First-principles data

With r2SCAN+D3(BJ)-ATM, we obtain for copper on the palladium site (Cu_Pd) (11-fold site) in Pd₂Ge (P31m, #157) (1 in 18) a D(E) averaged from about 0.4 eV below to about 0.4 eV above EF of 0.194 states/eV per atom.

Calculations on a neutral N interstitial in Hf2AgZn2 (P4/mbm) (30-atom cell) with PBEsol yield a D(E) averaged from about 0.4 eV below to about 0.4 eV above EF of 0.546 states/eV per atom.

With rVV10, we obtain for Ti₂NbSe₆ (C2/m, #12) a D(E) averaged from about 0.4 eV below to about 0.4 eV above EF of 0.504 states/eV per atom.

Calculations on Mn (manganese metal) (Fm3̄m, #225) with HSE06 yield a D(E) averaged from about 0.4 eV below to about 0.4 eV above EF of 0.679 states/eV per atom.

With HSEsol, we obtain for IrLaCa₂ (Pnma, #62) a D(E) averaged from about 0.4 eV below to about 0.4 eV above EF of 0.631 states/eV per atom.

With r2SCAN, we obtain for a neutral vacancy on the scandium sublattice (V_Sc) (next to 12 Sc) in InSc₇ (Fm3̄m, #225) (32-atom cell) a D(E) averaged from about 0.4 eV below to about 0.4 eV above EF of 1.555 states/eV per atom.

With PBEsol, we obtain for a substitutional titanium dopant (Ti_Co) in alpha-cobalt (P6₃/mmc, #194) (2.78% Ti) (remark: doubtful) a D(E) averaged from about 0.4 eV below to about 0.4 eV above EF of 1.003 states/eV per atom, a spin polarization near the Fermi level of -44.31 %, a net μ_spin per cell of 52.9 Bohr magnetons and a maximum spin magnetic moment on a single atom of 1.668 Bohr magnetons.

With PBEsol, we obtain for a neutral vacancy on the zinc sublattice (V_Zn) (site 2 of 4) in Zn₈IrMg₃ (Cm, #8) (36-atom cell) a D(E) averaged from about 0.4 eV below to about 0.4 eV above EF of 0.219 states/eV per atom.

With BLYP, we obtain for A15 AuTa₃ (Pm3̄n, #223) a D(E) averaged from about 0.4 eV below to about 0.4 eV above EF of 1.126 states/eV per atom.

With r2SCAN, we obtain for a neutral vacancy on the molybdenum sublattice (V_Mo) (next to 4 Mo and 4 Ta) in Mo₃Ta (P4/mmm, #123) (32-atom cell) a D(E) averaged from about 0.4 eV below to about 0.4 eV above EF of 0.602 states/eV per atom.

With HSE06, we obtain for silicon on the titanium site (Si_Ti) (11-fold site) in SnTi₂ (P6₃/mmc, #194) (1 in 24) a D(E) averaged from about 0.4 eV below to about 0.4 eV above EF of 0.493 states/eV per atom.

With r2SCAN, we obtain for Al₃Pd₂Hf₃ (P6̄2m, #189) a D(E) averaged from about 0.4 eV below to about 0.4 eV above EF of 0.517 states/eV per atom.

Calculations on Pd₆Sr₂BSi (C2/m, #12) with PBEsol yield a D(E) averaged from about 0.4 eV below to about 0.4 eV above EF of 0.382 states/eV per atom.

With HSE06, we obtain for a neutral Mo vacancy (site 1 of 3) in WMo5N6 (R32) (48-atom cell) a D(E) averaged from about 0.4 eV below to about 0.4 eV above EF of 0.407 states/eV per atom.

Calculations on a neutral fluorine interstitial (Fᵢ) in Sn₆GeSi₅ (Pm, #6) (24-atom cell) with HSE06 yield a D(E) averaged from about 0.4 eV below to about 0.4 eV above EF of 0.161 states/eV per atom.

Calculations on RhNb₁₄Ta (P4/mmm, #123) with r2SCAN+SOC yield a D(E) averaged from about 0.4 eV below to about 0.4 eV above EF of 1.116 states/eV per atom.

With PBEsol, we obtain for indium on the zinc site (In_Zn) (8-fold site) in Zn₃AuIr₂ (C2/m, #12) (1 in 12) a D(E) averaged from about 0.4 eV below to about 0.4 eV above EF of 0.252 states/eV per atom.

With HISS, we obtain for Zr substituting for Ca in SrCa3Rh (R-3m) (1 in 21) a D(E) averaged from about 0.4 eV below to about 0.4 eV above EF of 0.609 states/eV per atom.

With BEEF-vdW, we obtain for Sn4Ge11Si (P3m1) a D(E) averaged from about 0.4 eV below to about 0.4 eV above EF of 0.150 states/eV per atom.

With OFR2, we obtain for In₆Rh₄Sc₅Hf (Amm2, #38) a D(E) averaged from about 0.4 eV below to about 0.4 eV above EF of 0.590 states/eV per atom.

With LDA, we obtain for a neutral vacancy on the rhodium sublattice (v_Rh) (4-fold site) in Rh₅VSc₂B₂ (P4/mbm, #127) (40-atom cell) a D(E) averaged from about 0.4 eV below to about 0.4 eV above EF of 0.625 states/eV per atom, a spin polarization near the Fermi level of 24.94 %, a net μ_spin per cell of 3.428 Bohr magnetons and a maximum spin magnetic moment on a single atom of 0.758 Bohr magnetons.

Calculations on a neutral In vacancy (next to 1 Co and 8 In) in CoIn8 (P31m) (27-atom cell) with r2SCAN+rVV10 yield a D(E) averaged from about 0.4 eV below to about 0.4 eV above EF of 0.523 states/eV per atom.

With r2SCAN, we obtain for neutral antisite copper on the calcium sublattice (Cu_Ca) in CuPt₃Ca₂ (R3̄m, #166) (24-atom cell) a D(E) averaged from about 0.4 eV below to about 0.4 eV above EF of 0.437 states/eV per atom.

With HSE06, we obtain for a neutral Au-on-La antisite in La2Rh3AuGa4 (P-4m2) (30-atom cell) a D(E) averaged from about 0.4 eV below to about 0.4 eV above EF of 0.508 states/eV per atom.